Calculated properties

With r2SCAN+D3(BJ), we obtain for WHf2S5Te (P3m1) an atomic volume of 21.4 Å³/atom.
With HSE06 hybrid DFT, we obtain for As2 Ba2 Sr1 (P-3m1, No. 164) a lowest zone-centre optic mode frequency (negative when imaginary) of 70.86 1/cm.
Calculations on ordered Sc<sub>0.375</sub>In<sub>0.375</sub>Al<sub>0.25</sub>N (P2/m, No. 10) with r2SCAN meta-GGA yield an a of 5.437 Å, a b-axis length of 6.322 Å, a lattice constant c of 5.489 Å, a density of 6.026 g/cc, a mean distance to the closest neighbouring atom of 2.181 Å and a lattice angle β of the conventional cell of 109.5 deg.
With r2SCAN meta-GGA, we obtain for KCl2 (I4/mmm) an atomic volume of 32.4 Å³/atom.
Calculations on mercuric oxide (R3m, No. 160) with r2SCAN meta-GGA yield a formation energy of -0.24 eV atom⁻¹. When HgO (Pnma) is measured, the formation enthalpy is -90.79 kJ/mol (298 K).
With r2SCAN meta-GGA, we obtain for Cu1 Ni1 (Pm-3m, No. 221) a density of states N(E) averaged over approximately E<sub>F</sub> ± 0.2 eV of 1.385 states/eV per atom, a mean magnitude of the group velocity on the Fermi surface of 2.058 10⁵ m/s, a spin polarization near the Fermi level of -70.12 % and a maximum site-projected spin moment of 0.235 Bohr magnetons.
With PET-OMat-S (machine-learned potential), we obtain for Ba1 Cd3 Zn1 (I4mm, No. 107) a lowest zone-centre optic mode frequency (negative when imaginary) of 51.95 1/cm.
Calculations on Au2Zn (C2/m) with vdW-DF3-opt1 yield a calculated VBM–CBM gap of 0.00 eV.
Calculations on ordered CdSe<sub>0.25</sub>Te<sub>0.75</sub> (I-42m, No. 121) with HSE06 hybrid DFT yield a formation energy of -0.62 eV atom⁻¹.
With DFT (PBEsol), we obtain for Ga1 Mg6 Zn1 (Pm-3, No. 200) a formation energy of -0.03 eV atom⁻¹.
Calculations on TiNbRu4Al2 (Pmm2) with DFT-LDA yield a density of states N(E) averaged over approximately E<sub>F</sub> ± 0.2 eV of 0.705 states/eV per atom.
With DFT (PBEsol), we obtain for Ni5 Pt1 (P-6m2, No. 187) (+1.5% (0001) biaxial strain) an out-of-plane strain normal to (0001) of -1.280 %.
Calculations on Hf1 O7 Si2 Ta1 (C2, No. 5) with rSCAN yield a density of states N(E) averaged over approximately E<sub>F</sub> ± 0.4 eV of 0.251 states/eV per atom.
Calculations on zinc tin arsenide (R3m, No. 160) with r2SCAN meta-GGA (remark: without LO-TO splitting) yield a top zone-centre optical mode of 243 1/cm.
With MACE-MPA-0 (machine-learned potential), we obtain for Ba3 O8 Ta2 (R-3m, No. 166) an elastic stiffness coefficient c<sub>11</sub> of 84.93 GPa, an elastic stiffness coefficient c<sub>12</sub> of 43.50 GPa, an elastic stiffness coefficient c<sub>13</sub> of 56.52 GPa, an elastic stiffness coefficient c<sub>33</sub> of 163.3 GPa and an elastic stiffness coefficient c<sub>44</sub> of -4.30 GPa.
With rev-vdW-DF2, we obtain for S1 Te1 Ti1 (R-3m, No. 166) a density of states N(E) averaged over approximately E<sub>F</sub> ± 0.2 eV of 0.437 states/eV per atom.